{"compound": "bare Si(100), with buckled dimers (p(2×2))", "system": "surface Si atom (bonded to H and 3 Si; 0.3 Å below the adsorbate-free surface's top heavy atom) beside reacted MeSH (split into CH3S (on Si) and H (on Si)), coverage 0.85 per nm²", "method": "r2SCAN ΔSCF on r2SCAN+rVV10 geometries", "remark": "its lab check passed, but had no case like this; other products may be lower", "Si 2p3/2 XPS peak position on a binding-energy scale zeroed at the adsorbate-free surface's vacuum level and calibrated with one measured line [eV]": 104.34, "ΔBE(Si 2p3/2) vs. the substrate peak [eV]": 0.10, "ΔBE_initial(Si 2p3/2) vs. substrate peak [eV]": -0.17, "final-state contribution to the Si 2p3/2 core-level shift relative to the substrate peak [eV]": 0.27}